Calculated properties

Task: estimate the r2SCAN result for boron trapped by the carbon vacancy in tantalum carbide (Ta$_2$C) (P$\bar{3}$m1, no. 164) (remark: not checked against measurements).
Answer: log10 of the vacancies per host atom needed to trap half of the B (100 °C) -44.5, log10 of the vacancies per host atom needed to trap half of the B (400 °C) -24.7 and log10 of the vacancies per host atom needed to trap half of the B (800 °C) -15.5

Q: What does r2SCAN+rVV10 give for the ligand transfer F* + CH3COOH → CH3COO* + HF, which hands CH3COO to a top Li atom (originally bonded to 5 F) on LiF (100) (1.18 nm² surface cell) (remark: not checked against measurements)?
A: The adsorption energy before reaction (negative if bound) is -0.67 eV.

Q: What does HSE06 on r2SCAN geometries give for a Ga atom (with a share of the trapped electrons; neighbours O at 1.94, 1.96 and 1.97 Å; nearest metal Zn at 2.61 Å; 1.34 Å from the defect) at an O vacancy (charge 0; the missing O was bonded to 2 Ga and 1 Zn; nearest metals Ga at 1.3 Å, Zn at 1.9 Å, Ga at 2.7 Å, Zn at 2.8 Å and In at 3.4 Å) in amorphous In-Ga-Zn oxide (In:Ga:Zn = 2:1:2) (remark: such values missed their lab check; a learned potential made the glass; includes a lasting rearrangement of the glass)?
A: The quadrupole coupling C_Q of ⁷¹Ga is -23.9 MHz and the field-gradient asymmetry η is 0.12.

Task: estimate the r2SCAN result for Mo substituting for Ir at the Σ3 (112)[1-10] symmetric tilt grain boundary in CsCl-type IrAl (substituting on the most compressed Ir site, one solute atom per 0.88 nm²) (remark: not checked against measurements).
Answer: segregation energy from a substitutional site in bulk IrAl (negative if bound) 0.41 eV

Q: What does rev-vdW-DF2//r2SCAN+rVV10 give for the etch step COF2(g) → COF (on 1 Cu and 1 O) + F (on 2 Cu), with the surface's Cu-Cu formed, and Cu-Cu, Cu-Cu, Cu-O and Cu-O parted (COF2 breaking its C-F bond) on bare Cu2O(111) (1.24 nm² cell) (remark: not checked against measurements; the reference surface relaxed to a lower form; the surface is metastable, as it has a lower form)?
A: The reaction energy (from the separated reactants to the product) is -1.60 eV.

Q: What does PBEsol ΔSCF on r2SCAN+rVV10 geometries give for a surface Zn atom (bonded to 4 O; 2.6 Å below the adsorbate-free surface's top heavy atom) beside the adsorbed product of the step O-Si(OEt)3* + H2O → O-Si(OH)(OEt)2* + EtOH (earlier: Si(OEt)4 binds at O-H and loses OEt as EtOH) on amorphous InGaZnO$_4$ surface at a coverage of 6.9 OH per nm² (at a coverage of 0.86/nm²) (remark: its lab check passed, but had no case like this; one small patch, and a learned potential made the glass; the surface is metastable, as it has a lower form; its calibration, in a metal, may not carry over; the product may have lower forms)?
A: The core-level Zn 2p3/2 binding energy (from the vacuum level of the adsorbate-free surface, calibrated to one measured line) is 1025.84 eV.

Q: What does DD-PBE0 on HSE06 geometries give for Hf on Si's site next to N on O's site in alpha-quartz SiO2 (P3221) (charge +2, spin 1/2, about C1 symmetry, nucleus: Hf with 5 O at 1.87 to 2.47 Å and 1 N at 2.15 Å, part of the defect, 2.15 Å from the atom with the most spin)?
A: The net spin on the atom (in its Voronoi cell) is 0.003 electrons.

Q: What does HSE06 give for an N atom (bonded to 3 Si at 1.71 to 1.76 Å; 3.6 Å from the defect's centre; 5.3 Å into the amorphous Si3N4 from the interface at the N face (000-1) of GaN) at an N vacancy (charge -1; 3.7 Å into the amorphous Si3N4 from the interface at the Ga face (0001) of GaN) in a stack of GaN/Si$_3$N$_4$ heterostructure formed on the polar surfaces of GaN (remark: one small model of the interface; includes a wider rearrangement of the stack; atoms move off their sites; a lower structure may be missing)?
A: The intrinsic-atomic-orbital (IAO) charge of N (ground state) is -1.12 e.

Q: What does r2SCAN give for an O atom (bonded to 4 Zn at 1.90 to 2.18 Å) in amorphous Ga-Zn-O with Ga:Zn = 1:1 (quenched, defect-free, sample ID 8) (remark: such values missed their lab check; a learned potential made the glass)?
A: The quadrupole coupling C_Q of ¹⁷O is 3.07 MHz and the field-gradient asymmetry η is 0.58.

Task: estimate the HSE06 result for HfO$_2$:(Al,H) in the polar Pca2₁ phase, 3.12% cation-site Al and 1.56% anion-site H (relaxed lattice parameters and positions (zero stress), one Hf$_{31}$AlO$_{63}$H SQS, no configurational averaging) (remark: not checked against measurements).
Answer: Hill bulk modulus 210 GPa and Hill shear modulus 113 GPa

Task: estimate the r2SCAN result for an O atom (bonded to 2 In and 1 Zn; 2.96 Å from the defect) at interstitial H (charge +1; as a hydroxyl; nearest metals In at 2.5 Å, In at 2.6 Å, In at 2.7 Å, In at 2.8 Å and Zn at 2.9 Å) in amorphous In-Zn-O with In:Zn = 5:1 (remark: not checked against measurements; a learned potential made the glass; without the cell's charged background, about 0.2 eV higher per unit of positive charge; with the core hole its sign may differ).
Answer: initial-state O 1s binding-energy shift (relative to its element's mean in the defect-free film) -0.52 eV and initial-state O 1s binding-energy shift (relative to the same atom without the defect) -0.03 eV

Q: What does rev-vdW-DF2 give for CF$_2$C(O)CC(CF)O on Al/Cu-terminated η2-CuAl(001) (axis setting b < c < a) (remark: some starts fell apart, so it may be short-lived)?
A: The net Bader charge on the adsorbate is -3.11 e, the work function change on adsorption (one adsorbate per 1.48 nm²) is 0.86 eV and the highest harmonic wavenumber of the adsorbate is 1544 cm-1.

Q: What does PW6B95-D3(BJ)//ωB97X-D3(BJ) give for the gas-phase protolysis MoHCp(CO)3 + HI → MoHI(CO)3 + CpH (remark: the same calculation in ωB97M-V missed its lab check on transition metals' reaction enthalpies)?
A: The reaction enthalpy at 298 K is 126.8 kJ/mol.

Task: estimate the PBEsol result for aluminum substituted for silicon at the (101) twin boundary in C54-structured TiSi$_2$ (1 solute atom per 0.80 nm², axes chosen with a < b < c) (remark: not checked against measurements).
Answer: segregation energy from a substitutional site in bulk TiSi2 (negative if bound) (most stable site) -0.26 eV

Task: estimate the RPBE on r2SCAN+rVV10 geometries result for one Mg atom on suspended single-layer 1H-WSe$_2$ with a pair of neighbouring V_Se in the upper face (remark: not checked against measurements; assumes that the spin changes freely).
Answer: barrier to pass through the sheet from where it lands (from above) 3.60 eV and barrier to pass through the sheet from where it lands (from below) 2.62 eV

Q: What does HISS + one-dimensional multiphonon theory with HSE06 coupling give for an Al-on-As antisite ($\mathrm{Al_{As}}$) in aluminum arsenide (AlAs) (μ$_{tot}$(q = +4) = 0 μB, μ$_{tot}$(q = +3) = 1 μB) (remark: one charge is never the lowest (negative U); the repulsion is overstated; such values missed their lab check badly, and real capture can be far faster)?
A: The direct multiphonon capture cross-section at 300 K (hole capture at charge +3) is 1.5e-19 cm².

Q: What does r2SCAN+rVV10 give for the etch step *IrO2 + *O → IrO3(g) (the Ir is an adatom, and takes O from the terrace) on (111) surface of iridium carrying 8.8 O per nm² on the terrace (1.02 nm² surface cell) (remark: not checked against measurements; its electronic state is in doubt; the open-shell product is less sure)?
A: The reaction energy (to the separated products) is 2.51 eV, the desorption energy of the gaseous product is 2.61 eV and the desorption energy of the gaseous product (from its lowest adsorbed form found) is 2.91 eV.

Task: estimate the binary-encounter-Bethe (BEB) theory on Hartree-Fock orbitals with an ωB97M-V threshold result for gaseous Al(OEt) (name: ethoxoaluminium) (remark: this method missed its lab check).
Answer: peak total electron-impact ionization cross section 9.99 Å²

Task: estimate the RPBE//r2SCAN+rVV10 result for the reaction HF(g) → HF(surface, split or whole) on GaN(0001) surface precovered with 3/4 ML OH and 1/4 ML H$_2$O atop Ga, with 5.7 HF per nm² then adsorbed (1.05 nm² surface cell) (remark: not checked against measurements; a rebuilt layer, which a real surface needn't reach; the polar slab has an unscreened field; the starting surface has a lower form).
Answer: mean reaction energy (from zero up to this coverage) -0.95 eV and mean reaction energy (from 3.8 per nm² up to this coverage) -0.53 eV

Task: estimate the HSE06 result for an As vacancy near the interface of pseudomorphic Al0.25Ga0.75As on GaAs(001) (9.2 Å into the GaAs from interface 1, at a site bonded to 4 Ga) (remark: one site in one model; this method missed its lab check).
Answer: isotropic Ga-69 hyperfine coupling of the atom with the most spin (charge state +2) 211.3 MHz

Q: What does PBEsol give for randomly distributed Zr_Al substitutional defects in Ru-Al compound RuAl (Pm$\bar{3}$m, no. 221) (concentration 12% on the aluminum sublattice, 6.1 per 100 sites overall)?
A: The density is 8.25 g/cm³ and the volume change from the perfect crystal with as many sites (uncertain by 0.5 points or more) is 3.7 %.

Q: What does r2SCAN give for an extra Cl atom in amorphous Ta75Si25 (in one cell, at the highest saddle of the easiest endless path, with nearby atoms Si 2.34, Ta 2.37, Ta 2.38, Ta 2.40, Ta 2.80 Å away, without zero-point energy) (remark: not checked against measurements; the glass itself settled at a site, which makes this unsure; a most stable site has a host atom moved to another place, and a lower one may have been missed; for H in metallic glasses such barriers are mostly above the measured ones; a learned potential made the glass)?
A: The activation energy of diffusion is 2.79 eV.

Task: estimate the r2SCAN with a full core hole result for an O atom (neighbours In at 2.02 Å (which has 5 O), In at 2.08 Å (5 O), In at 2.17 Å (6 O), In at 2.58 Å (6 O)) in amorphous mixed oxide of indium, gallium and zinc in the atomic proportions 5:1:6 (pristine structure from quench run 6, 1 eV line broadening, absolute energy scale set by the measured peak of ZnO) (remark: such values missed their lab check; a learned potential made the glass).
Answer: onset of the O K-edge absorption (where the cross-section reaches 0.25 Mb) 531.21 eV, centroid of the O K-edge absorption (over 528 to 548 eV) 538.29 eV, peak energy of the O K-edge absorption (1st of 2 peaks) 532.9 eV and peak energy of the O K-edge absorption (2nd of 2 peaks) 539.4 eV

Q: What does r2SCAN+rVV10 on rescaled r2SCAN geometries give for nitrogen trapped by the silicon vacancy in tungsten silicide (WSi$_2$) (I4/mmm, no. 139) (N with 1 Si and 4 W neighbors, including Si vacancy formation, chemical potentials from gaseous N$_2$ for N and the pure element for Si) (remark: not checked against measurements; vacancy energies converge slowly with the cell's size in this crystal)?
A: The solution energy (without zero-point energy) is 3.30 eV and the solution energy (with zero-point energy from r2SCAN) is 3.31 eV.